Simulation summary

Magnesium replacing molybdenum at the 71-degree mixed (1/2)⟨111⟩ dislocation in molybdenum (Im-3m) (Burgers vector b = 1/2⟨111⟩, ξ = ⟨111⟩, glide on (110), linear defect density of 1 per 8.1 Å) was studied in PBEsol, where its distance from Mg to its nearest atom (in the bulk) equals 2.76 Å and its Löwdin charge of Mg (in the bulk) equals 1.17 e.
Within r²SCAN, magnesium interstitial in methylated silica glass (SiCOH) with two methyls per three silicon atoms (in the +2 charge state, mean over the most stable site of each cell) (remark: this method missed its lab check; the glass is a bond-switching model) is found to have a distance from Mg to its nearest atom of 2.04 Å.
Within r²SCAN, Mg_Ga substitutional defect at a 90° Shockley partial with As core in gallium arsenide (F-43m) (Burgers vector 1/6⟨112⟩, line along ⟨110⟩, glide plane (111), core structure: glide set, with the double-period reconstruction, one defect per 16.0 Å of line) is found to have a distance from Mg to its nearest atom (at the core, charge -1) of 2.56 Å, a Löwdin charge of Mg (at the core, charge -1) of 1.43 e, a distance of its best site from the core's centre (charge -1) of 0.8 Å and an excess Voronoi volume of its best site in the clean core (charge -1) of 3.0 %.
Mg on Cu's site at the 1/2⟨110⟩ edge dislocation in Cu (Fm-3m) (Burgers vector 1/2⟨110⟩, line along ⟨112⟩, glide plane (111), one defect per 8.7 Å of line) was studied in PBEsol, where its distance from Mg to its nearest atom (at the core) equals 2.52 Å, its Löwdin charge of Mg (at the core) equals 0.94 e, its distance of its best site from the core's centre equals 4.3 Å and its excess Voronoi volume of its best site in the clean core equals 5.9 %.
Within r²SCAN, one Mg interstitial in phosphorus-doped silica glass with one P per eight Si (in the 0 charge state, mean over the most stable site of each cell) (remark: this method missed its lab check; the glass is a bond-switching model) is found to have a distance from Mg to its nearest atom of 1.89 Å.
Within r²SCAN, Ga-site Mg at a full basal ⟨a⟩ screw dislocation in gallium nitride (P6_3mc) (Burgers vector 1/3⟨11-20⟩, line along ⟨11-20⟩, core structure: shuffle set, in the middle of a six-membered ring, one defect per 12.7 Å of line) is found to have a distance from Mg to its nearest atom (at the core, charge -1) of 2.08 Å, a Löwdin charge of Mg (at the core, charge -1) of 1.65 e, a distance of its best site from the core's centre (charge -1) of 1.3 Å and an excess Voronoi volume of its best site in the clean core (charge -1) of 2.1 %.
Within r²SCAN, magnesium interstitial in amorphous Zr2Al2O7 (in the +2 charge state, mean over the most stable site of each cell) (remark: this method missed its lab check; a learned potential made the glass) is found to have a distance from Mg to its nearest atom of 1.98 Å.
Substitutional Mg on the W site at the 1/2⟨111⟩ edge dislocation in tungsten (Im-3m) (Burgers vector b = 1/2⟨111⟩, ξ = ⟨112⟩, glide on (110), linear defect density of 1 per 7.7 Å) was studied in PBEsol, where its distance from Mg to its nearest atom (in the bulk) equals 2.77 Å and its Löwdin charge of Mg (in the bulk) equals 1.20 e.
Within r²SCAN, Mg replacing Al at an edge-type threading dislocation with an a-type Burgers vector in aluminum nitride (P6_3mc) (Burgers vector 1/3⟨11-20⟩, line along [0001], glide plane (1-100), core structure: 4 ring, one defect per 10.0 Å of line) is found to have a distance from Mg to its nearest atom (in the bulk, charge -1) of 2.02 Å and a Löwdin charge of Mg (in the bulk, charge -1) of 1.65 e.
an extra Mg atom in amorphous hydrogenated SiC (SiC:H) containing 42% H (in the 0 charge state, mean over the most stable site of each cell) was studied in r²SCAN (remark: this method missed its lab check; the glass is a bond-switching model), where its distance from Mg to its nearest atom equals 1.76 Å.
Within r²SCAN, one excess Mg atom in organosilicate low-k dielectric (SiCOH) with 1/4 of bridges as CH2 (in the +2 charge state, mean over the most stable site of each cell) (remark: this method missed its lab check; the glass is a bond-switching model) is found to have a distance from Mg to its nearest atom of 2.00 Å.
Within PBEsol, Rh-site Mg impurity at the 60° dislocation (b = 1/2⟨110⟩) in rhodium (Fm-3m) (Burgers vector b = 1/2⟨110⟩, ξ = ⟨110⟩, glide on (111), linear defect density of 1 per 8.0 Å) is found to have a distance from Mg to its nearest atom (in the bulk) of 2.68 Å and a Löwdin charge of Mg (in the bulk) of 1.16 e.
Within r²SCAN, Mg on Al's site at the antiphase boundary on (110) in RuAl (Pm-3m) (with a shift of 1/2[1-11], after sliding sideways from the ideal structure) is found to have a distance from Mg to its nearest atom (on the site nearest the fault plane) of 2.611 Å, a distance from Mg to its nearest atom (far from the fault) of 2.631 Å and a relaxation volume (far from the fault) of 3.0 Å³.
Within r²SCAN, an extra Mg atom in amorphous InGaZnO4 (charge +2, mean over cells' lowest sites) (remark: this method missed its lab check; a learned potential made the glass) is found to have a distance from Mg to its nearest atom of 1.98 Å.
Within r²SCAN, Mg on Al's site at the top of the slip by 1/6[11-2] on (111) in Al (Fm-3m) is found to have a distance from Mg to its nearest atom (on the site nearest the fault plane) of 2.815 Å, a distance from Mg to its nearest atom (far from the fault) of 2.853 Å and a relaxation volume (far from the fault) of 5.2 Å³.
Mg interstitial at the 90° Shockley partial dislocation in silicon (Fd-3m) (Burgers vector 1/6⟨112⟩, line along ⟨110⟩, glide plane (111), core structure: glide set, with the double-period reconstruction, one defect per 15.4 Å of line) was studied in r²SCAN, where its distance from Mg to its nearest atom (in the bulk, charge +2) equals 2.5 Å and its Löwdin charge of Mg (in the bulk, charge +2) equals 1.61 e.